Computed values

* Cd$_{2}$PCl (11$\bar{2}$0) (space group P3m1), slab thickness = 4.3 Å: HSE03 theoretical smallest direct gap 2.875 eV
* indium sesquioxide (In$_{2}$O$_{3}$) (space group C2/m), (001) surface, slab thickness = 19.8 Å: PBEsol ionization energy 6.55 eV; vs lab value: In2O3 (Ia-3): ionisation energy = 8.15 eV
* IrSbS (space group Pmn2$_{1}$): PBE formation energy -0.38 eV/atom
* Mg$_{4}$Se$_{3}$Te (010) (space group Cm), slab thickness = 4.3 Å: LDA (remark: doubtful: it includes the strain energy of another functional's geometry) surface energy 0.49 J/m2
* 1T-hafnium diselenide, Nb$_\text{Hf}$, 1/9 substitution: LDA (remark: doubtful: it includes the strain energy of another functional's geometry) substitution energy 1.77 eV
* BeF2 (space group P6222): r2SCAN mean electron effective mass 0.67 m_e
* Sn$_{3}$Si$_{5}$ (space group P1), As$_\text{Si}$ (site 4 of 5), 1/20 substitution: PBEsol lattice constant a 4.111 Å, lattice constant b 7.199 Å, lattice constant c 7.196 Å, mean distance from the doped site to its 4 nearest neighbours 2.620 Å, change in volume per atom 0.709 %
* Al$_{3}$BP$_{4}$ (010) (space group Cm), slab thickness = 3.7 Å: PBE mean distance to the nearest neighbour 2.107 Å, distance between the film's outermost nuclei 3.392 Å, shortest distance between two atoms 1.898 Å